GW (G₀W₀@PBE) predicts that InAlPAs in Pmm2 (+1% [001] uniaxial strain) has a computed min. direct gap of 1.778 eV.
r2SCAN gives rock-salt MgSe in Fm-3m a lattice parameter along the a axis of 5.472 Å, a volumetric mass density of 4.186 g cm⁻³ and a nearest-neighbor distance averaged over all atoms of 2.736 Å. Measurements on MgSe (Fm-3m) find a = 5.462 Å (rock salt) and a density of 4.2 g/cm³ (rock salt).
MACE-MPA-0+D3(BJ) (machine-learned potential) gives BiIn3SeTe5 in Cm a minimum optical phonon frequency ω_min at the Γ point (imaginary modes negative) of 19.95 cm-1.
rev-vdW-DF2 gives LiPd2Sn in Fm-3m a C44 of 56.79 GPa and a Voigt-Reuss-Hill Poisson ratio ν_VRH of 0.406.